rhombohedral AgCrSe₂ [#160] | DFT (r2SCAN) | mass per unit volume: 6.23 g cm⁻³ | energy relative to competing phases: -9 meV/atom | energy of cohesion: 3.43 eV per atom
tetragonal SrAuGa₂Si [#107] | DFT (PBE) | mass per unit volume: 7.09 g cm⁻³ | energy relative to competing phases: -12 meV/atom | energy of cohesion: 3.39 eV per atom | density of states at the Fermi level: 0.35 per eV per atom
orthorhombic YBiCr₂O₈ [#22] | r2SCAN+U | net spin moment: 0.17 μB per atom
CoIrSe2Br4 [Fdd2] | r2SCAN+rVV10 | volume per atom: 23.9 Å³/atom
tetragonal WMo₂O₆ [#102] | r2SCAN+U | largest atomic magnetic moment: 1.62 Bohr magnetons | magnetic polarization J: 0.67 T | absolute spin polarisation at the Fermi level: 100 % | energy change from FM to the most stable non-FM ordering: 14.2 meV per magnetic atom
monoclinic Mg(OH)₂·H₂O [#5] | r2SCAN+D3 | net spin moment: 0.00 μB per atom
monoclinic SrLaVTcO₆ [#4] | DFT (r2SCAN) | formation energy from the elements: -2.87 eV per atom
hexagonal ZrV₂ [#194] | DFT (r2SCAN) | mass per unit volume: 6.28 g cm⁻³ | energy relative to competing phases: 48 meV/atom | energy of cohesion: 4.96 eV per atom | density of states at the Fermi level: 1.14 per eV per atom [observed: ZrV2 (Fd-3m): density 6.4 g/cm³]